With optB88-vdW//rev-vdW-DF2, we obtain for the reaction cyclo[CH2CH2CH2CHCH]* → cyclo[CH2CH2CHCHCH]* + H* on Ir(100) (remark: the same calculation in rev-vdW-DF2 missed its lab check) an activation barrier from the adsorbed reactant of 0.46 eV and an energy of the transition state relative to the gas-phase reactant of -1.33 eV.
Calculations on the reaction RuO(dmpd)* → RuO* + dmpd* on Ru(0001) (dmpd: 2,4-dimethylpentadienyl) with optB88-vdW//rev-vdW-DF2 (remark: the same calculation in rev-vdW-DF2 missed its lab check; close to its periodic image, so may depend on the cell's size; the barrier may be far too high, as the path may not begin at the reactant's lowest pose; the saddle is mainly another motion than the bond's breaking) yield an activation barrier from the adsorbed reactant of 0.85 eV.
Calculations on the elementary step cyclo[C(CH₂CH₃)CH₂CH₂CH₂CH]* → cyclo[C(CH₂CH₃)CH₂CH₂CHCH]* + H* on the Rh(100) surface with RPBE//rev-vdW-DF2 (remark: the reactant is unbound in this method, so this means little) yield an activation barrier from the adsorbed reactant of 0.35 eV.